Calculated properties

When gold on the platinum site in Hf2IrPtSi2 (hafnium iridium platinum silicide) (Pmc21) (1 out of 4) is calculated with GGA-PBEsol, the average DOS within approximately ±0.4 eV of the Fermi level is 0.424 states/eV per atom. We ran SCAN on BaPtGe (P213) and found that its average DOS within approximately ±0.4 eV of the Fermi level is 0.261 states/eV per atom. We ran GGA-PBE on Co substituting for Fe in FePtNi (P3m1) (under -1% of biaxial strain in the (0001) plane, 11.1% Co) and found that its average DOS within approximately ±0.4 eV of the Fermi level is 0.979 states/eV per atom, its spin polarization near EF is -54.81 %, its total magnetic moment per cell is 32.77 μB and its largest single-site spin moment (m_max) is 2.834 μB. When W3GeSi5 (Fmm2) is calculated with GGA-PBE, the average DOS within approximately ±0.4 eV of the Fermi level is 0.143 states/eV per atom.